First-principles data

Crystal  Symmetry  Case  Functional  Result
Ag2MnTeO6  #146  T/K = 300  r2SCAN+U  median vg of heat-carrying phonons 2.3 km s⁻¹
germanium dioxide (GeO2)  #40  T/K = 300  r²SCAN  median heat-carrier speed in the least thermally conductive direction 1.9 km s⁻¹